{"formula": "antipolar o-Hf0.5Zr0.5O2 (201) film (Pbca, freestanding, 12 cation layers thick)", "case": "indexing cell: 10.0 × 5.2 × 5.1 Å, cation order: alternating Hf/Zr planes, adsorbates: none", "xc": "r²SCAN+rVV10", "remark": "not checked against measurements", "spacing between cation layers 1 and 2 (counted from the surface, mean of both faces) [Å]": 1.680, "spacing between cation layers 2 and 3 (counted from the surface, mean of both faces) [Å]": 1.781, "spacing between cation layers 3 and 4 (counted from the surface, mean of both faces) [Å]": 1.787, "spacing between cation layers 4 and 5 (counted from the surface, mean of both faces) [Å]": 1.777, "spacing between cation layers 5 and 6 (counted from the surface, mean of both faces) [Å]": 1.771, "spacing between cation layers 6 and 7 (counted from the surface, mean of both faces) [Å]": 1.789}